Calculated properties

magnesium oxide (MgO), B at the Mg position paired with Ti at the Mg position, charge +2, spin 1/2, about C1 symmetry, nucleus: Mg with 6 O at 2.07 to 2.24 Å, 2.94 Å from the atom with the most spin by HSE06 -> ²⁵Mg nuclear quadrupole coupling constant 5.73 MHz, asymmetry parameter η 0.08, spin density integrated over the atom's Voronoi cell 0.002 electrons